r²SCAN+rVV10 gives NbV3Te8 [P-6m2] a crystallographic density Dx of 6.67 g cm⁻³, a formation energy ΔEcp relative to the most competing phases of 107 meV/atom, an atomisation energy per atom of 3.91 eV atom⁻¹ and a DOS at the Fermi level of 0.32 per eV per atom. r²SCAN gives the Y2Cu2Ag (0 4 1) surface [Cmmm, orthorhombic] a work function Φ of 3.4 eV. r²SCAN gives the Fe7Rh (3 1 0) surface [Im-3m, cubic] an E_surf of 2.5 J/m². r²SCAN gives Sr2GaO4 [I4/mmm, tetragonal] a V/N of 14 Å3/atom. HSEsol predicts that CaZrGeO5 [P-1, triclinic] has a net magnetic moment μ of 0.0 μB per atom. r²SCAN+rVV10 predicts that the Ca4N2S (0 0 1) surface [I4_1/amd, tetragonal] has an E_surf of 0.9 J/m². r²SCAN predicts that LiAlTe2 [I-42d] has a shear modulus μ of 15 GPa and an elastic modulus of 38 GPa. r²SCAN, for its lowest face predicts that Sr2ZnGe2O7 [P-421m] has an E_surf of 0.89 J/m² and an ionization potential of the surface of 5.76 eV. HSE06 gives Sr2La2O5 [Cmce, orthorhombic] a theoretical smallest direct gap of 4.95 eV, a theoretical band gap including spin-orbit coupling of 4.91 eV, a crystallographic density Dx of 6.20 g cm⁻³ and a formation energy ΔEcp relative to the most competing phases of 84 meV/atom. r²SCAN predicts that ordered Mg0.25Cd0.75S [P-43m, cubic] has a theoretical band gap of 2.1 eV. r²SCAN predicts that the V_{N}^{×} defect in Mg2InPN4 [Pmn2_1, orthorhombic] (N-rich chemical potentials) has a formation enthalpy of 3.4 eV. HSE06 predicts that Tl2MgF8 [C2/m, monoclinic] has a theoretical smallest direct gap of 4.26 eV.